First-principles data

When monoclinic Nb6C5(110) (space group C2/m) (4.5-Å-thick slab) is calculated with PBE, the electronic density of states near the Fermi level (within about 0.2 eV) is 0.723 states/eV per atom. When FeZrRbAs2(100) (space group I-4m2) (4.2-Å-thick slab) is calculated with PBEsol, the electronic density of states near the Fermi level (within about 0.2 eV) is 0.468 states/eV per atom, the spin polarization ratio near the Fermi energy is -83.97 % and the largest atomic spin magnetic moment is 2.621 μ_B. When a (100) slab of CuTi (thickness ≈ 8 Å) is calculated with PBE, the electronic density of states near the Fermi level (within about 0.2 eV) is 1.009 states/eV per atom. We ran LDA on Ge2SiC(11-20) (space group R3m) (7.1-Å-thick slab) and found that its electronic density of states near the Fermi level (within about 0.2 eV) is 0.252 states/eV per atom. When a (100) slab of LuNi2B2C (lutetium nickel borocarbide) (space group I4/mmm) (3.4-Å-thick slab) is calculated with PBEsol, the electronic density of states near the Fermi level (within about 0.2 eV) is 0.510 states/eV per atom. When hexagonal rhenium diboride(10-10) (7.5-Å-thick slab) is calculated with PBEsol, the electronic density of states near the Fermi level (within about 0.2 eV) is 0.307 states/eV per atom. When TaW (space group Cmmm) is calculated with PBE, the electronic density of states near the Fermi level (within about 0.2 eV) is 0.678 states/eV per atom and the ⟨vF⟩ is 6.951 10⁵ m/s. We ran r2SCAN on LaNiSnH2 (space group P63/mmc) and found that its electronic density of states near the Fermi level (within about 0.2 eV) is 0.330 states/eV per atom.